Calculated properties

## ordered Li₃P₀.₅As₀.₅ (P6̄m2, no. 187), under biaxial strain of +4.5% in the (101̄0) plane
AM05 results
harmonic average of the effective mass of holes over crystal directions: 0.443 m_e
strain-induced change in total energy: 16.56 meV atom⁻¹
average in-plane stress (tensile positive): 3.463 GPa

## ScBCO, sheet, on the lattice of InBCO
GGA-PBE results
harmonic average of the effective mass of holes over crystal directions: 0.402 m_e